Calculations on Ta8Ag [I4/mmm] with r2SCAN meta-GGA yield an electronic density of states near the Fermi level (within about 0.2 eV) of 0.809 states/eV per atom.
Calculations on MoRu<sub>2</sub>Si [P4/mmm] with r2SCAN meta-GGA yield an electronic density of states near the Fermi level (within about 0.2 eV) of 0.539 states/eV per atom, a mean Fermi speed of 5.544 10⁵ m/s, a polarization-averaged intraband plasma energy of 6.298 eV, an ω<sub>p</sub> (basal plane) of 7.107 eV, a Drude plasma frequency for light polarized along c of 4.239 eV and a direction-averaged resistivity scaling figure of merit (ρ<sub>0λ</sub>) of 8.401 10⁻¹⁶ Ω m².